Calculated properties

Compound & Symmetry & Case & Functional & Remark & Result \\
\hline
hydroxylated (101) surface of α-cristobalite SiO$_{2}$, 4.9 OH nm⁻², all single silanols & - & reaction O-Si(OEt)3* + H2O → O-Si(OH)(OEt)2* + EtOH (co-reactant's ligand exchange; following O-H* + Si(OEt)4 → O-Si(OEt)3* + EtOH; the grafted Si is bonded to one O of the surface), 1.63 nm² supercell & transition-state theory on HSE06-D3(BJ)//r2SCAN+rVV10 & r2SCAN+rVV10 missed its lab check on barriers; a higher saddle may lie on the way & lg(k/s⁻¹), adsorbed state → TS, at 300 °C -0.1; lg(k/s⁻¹), adsorbed state → TS, at 400 °C 1.6 \\
monoclinic HfO2 & P21/c & Ca on Hf's site next to W on Hf's site, charge -2, spin 1, about C1 symmetry, nucleus: Hf with 7 O at 2.06 to 2.25 Å, 3.41 Å from the atom with the most spin & hybrid DFT (HSE06) & hardly checked against measurements for such a metal; the isotropic part lacks core polarization & smallest-magnitude principal value of the ¹⁷⁷Hf hyperfine tensor 6.65 MHz; intermediate-magnitude principal value of the ¹⁷⁷Hf hyperfine tensor 7.12 MHz; ¹⁷⁷Hf A-tensor eigenvalue of largest magnitude 7.50 MHz \\
the aqueous cleavage of the Ge-Ge bond of Ge(OGeH3)3-GeH3 (a cluster model of germanium under its native oxide) by F⁻ & - & 3 further explicit waters, etchant at 1 mol/L, associative path & ωB97M-V/SMD//B3LYP-D4 & this method missed its lab check & electronic energy of the reactant complex relative to the isolated reactants -43.8 kJ/mol; electronic energy ΔE of the first TS (formation of the germanium-fluorine bond) with the isolated reactants as zero -29.5 kJ/mol; electronic energy of INT1 (adduct) relative to the isolated reactants -43.0 kJ/mol; E$_{elec}$ rel. to isolated reactants (2nd intermediate, bond broken, new group on centre) 54.6 kJ/mol; third-intermediate electronic energy relative to separated reactants, after bond scission with a new group on the centre 38.0 kJ/mol; electronic energy of the fourth transition state (hydrogen transfer) relative to the isolated reactants 56.8 kJ/mol \\
Ru & P6$_{3}$/mmc & periodically ordered alloy containing 1 Rh_Ru per 16 Ru lattice sites, neutral Ru$_{15}$Rh supercell, space group P$\bar{6}$m2, uniaxial tension along [0001], all other stress components relaxed & DFT (r2SCAN) & - & energy relative to the unstrained structure at 1% tensile strain 2.3 meV/atom; energy relative to the unstrained structure at 2.5% tensile strain 14.4 meV/atom; energy relative to the unstrained structure at 5% tensile strain 55.3 meV/atom; energy relative to the unstrained structure at 7.5% tensile strain 118.6 meV/atom; energy relative to the unstrained structure at 8.8% tensile strain 157.0 meV/atom; energy relative to the unstrained structure at 10% tensile strain 198.0 meV/atom \\
Mn substituted on the Co site at the CoSi$_{2}$ (fluorite) Σ3 (112)[1$\bar{1}$0] symmetric tilt boundary & - & segregant areal density 2.89 nm^-2 & PBEsol + Landauer transport & the same calculation in r2SCAN missed its lab check on pure metals' clean boundaries; the solute changed the boundary's structure; what a magnetic solute adds depends strongly on the functional; may not be converged & spin-resolved specific resistance (spin up) 4.19 fΩ m²; spin-down resistance-area product 4.49 fΩ m² \\
amorphous mixed oxide of indium, gallium and zinc in the atomic proportions 3:1:2 & - & Zn atom (with a share of the trapped electrons; neighbours O at 1.90, 2.08 and 2.35 Å; nearest metal Ga at 2.42 Å; 2.07 Å from the defect) at an O vacancy holding one H (charge -1; as H on metal; the missing O was bonded to 1 In, 1 Ga and 2 Zn; nearest metals Ga at 2.0 Å, Zn at 2.1 Å, Zn at 2.1 Å, In at 2.5 Å and Ga at 3.3 Å) & r2SCAN ΔSCF & not checked against measurements; a learned potential made the glass; it may ionize in a larger cell; metals trap two of the electrons, and in HSE06 such forms are almost never as stable as charge +1; without the cell's charged background, about 0.2 eV higher per unit of positive charge & zinc 2p core-level binding energy minus its mean value in the film without defects -0.05 eV \\
bare TiO$_{2}$ anatase (101) surface & - & Cl atom (bonded to Ta; 4.2 Å above the adsorbate-free surface's top heavy atom) of intact adsorbed TaCl5, at a coverage of 0.86/nm² & r2SCAN on r2SCAN+rVV10 geometries & - & Cl Bader charge (ground state) -0.50 e; Bader charge of Cl with the core hole (hole charge included) 0.11 e; adsorbate Bader electron gain in the core-hole state (overstates charge transfer) 0.24 \\
OH-terminated α-Al$_{2}$O$_{3}$(0001) with 15.3 bridging OH nm⁻² & - & band of the symmetric Hf-O stretch of O bonded to two Al and Hf (mixed with the skeletal bend at Al bonded to six O; bend of OH bonded to two Al and Hf; one mode per cell) at the reacting site before the step O-H* + (O)2HfCl2* → (O)3HfCl* + HCl (earlier: HfCl4 binds at O-H and loses Cl as HCl, then the grafted group loses Cl as HCl to another O-H), 1.4 nm² surface cell & DFT-PBEsol & not checked against measurements & IR intensity per cell with the field normal to the surface 7.3 km/mol \\
gas-phase silylation Ru(Me-amd)2(CO)2 + SiH2Cl2 → Ru(Me-amd)(SiHCl2)(CO)2 + HMe-amd & - & HMe-amd: N,N'-dimethylacetamidine, Me-amd: N,N'-dimethylacetamidinate & transition-state theory with Eckart tunneling on r2SCAN-D4//ωB97X-D3(BJ) & not checked against measurements; part of the path wasn't followed, so the barrier may be higher & log₁₀ of the second-order rate constant (cm³ molecule⁻¹ s⁻¹) in the infinite-pressure limit at 100 °C -23.9; log₁₀ of the second-order rate constant (cm³ molecule⁻¹ s⁻¹) in the infinite-pressure limit at 200 °C -22.3; log₁₀ of the second-order rate constant (cm³ molecule⁻¹ s⁻¹) in the infinite-pressure limit at 300 °C -21.3; log₁₀ of the second-order rate constant (cm³ molecule⁻¹ s⁻¹) in the infinite-pressure limit at 400 °C -20.5 \\
Int-1 on the aqueous F⁻ pathway breaking the Si-O bond of the cluster SiF$_{3}$-OSi(OH)$_{3}$ (model of SiO$_{2}$) & - & 1 further explicit water, etchant at 1 mol/L, associative path; at this point: adduct & B3LYP-D4/C-PCM & - & interatomic distance r(Si-O) for the bond to the departing group 1.645 angstrom \\
aqueous Ge–Ge hydrolysis of the germanium model cluster Ge(GeH$_{3}$)(OH)$_{2}$–GeH$_{3}$ & - & direct mechanism in pure water, no adduct, 2 extra explicit H2O & ωB97M-V/C-PCM//B3LYP-D4 & this method missed its lab check; ωB97M-V's barriers for Ge and SiGe are far above those from measured etch rates & largest free energy barrier at 25 °C measured from the reactants or any preceding minimum 149.4 kJ/mol; log10 of the reaction rate per bond in 1/s from the Eyring equation for pure water at 25 °C -13.4 \\
monoclinic O$_{2}$Zr & P2$_{1}$/c & Mg at the Zr position, spin-polarized, total moment 1 μB at charge state +1 and 0 μB at charge state 0 & hybrid DFT (HSE06) & the same atoms are lower as another defect; such values missed their lab check & ħΩ (charge +1, +1/0 configuration coordinate) 38 meV; E$_{rel}$ (q = 0, from the q = +1 geometry) 1.48 eV; Huang–Rhys factor on the q = 0 potential energy surface, starting from the q = +1 structure 30; ħΩ (charge 0, +1/0 configuration coordinate) 46 meV; luminescence band width at 0 K for capture of an electron by the defect with charge +1 0.65 eV \\
the reaction SiH2CH3* → CH3* + SiH2* on Si/Ti-terminated C54-TiSi2(131) (axes a < b < c) & - & - & harmonic transition-state theory on RPBE//rev-vdW-DF2 & the saddle has no imaginary mode on a rigid slab & log10(k$_{1}$/s⁻¹), forward step, T = 200 °C 6.6; log10(k$_{1}$/s⁻¹), forward step, T = 300 °C 7.7; log10(k$_{1}$/s⁻¹), forward step, T = 400 °C 8.4; log₁₀(k_−1/s⁻¹), reverse step, per site with θ = 1 for each reacting adsorbate, T = 300 °C 10.1 \\
dissociative attachment process e + SnF$_{4}$(OH$_{2}$) → F⁻ + SnF$_{3}$(OH$_{2}$) in the gas phase & - & - & CCSD(T)//ωB97X-D3(BJ) & not checked against measurements & thermochemical threshold at 0 K 1.53 eV \\
gaseous GaH(OH)2 & - & name: hydridodihydroxogallium & G0W0@ωB97X-D3(BJ)//ωB97X-D3(BJ) & not checked against measurements & E$_{B}$ of occupied level 8 (numbered from the HOMO, degenerate levels grouped) 26.6 eV; E$_{B}$ of occupied level 9 (numbered from the HOMO, degenerate levels grouped) 27.0 eV; E$_{B}$ of occupied level 10 (numbered from the HOMO, degenerate levels grouped) 30.7 eV \\
rutile TiO$_{2}$ supercell (16 formula units) containing 1 oxygen vacancy and 2 La substituting for Ti & - & lowest-energy arrangement identified, zero stress, space group P1, ideal rutile cell setting with a ≤ b & r2SCAN+rVV10 & not checked against measurements; the rutile cell is partly reconstructed; the rutile cell can't hold a distortion that may lower it; another form of the cell is lower in this method & maximum lattice angle deviation from 90° 4.3 deg \\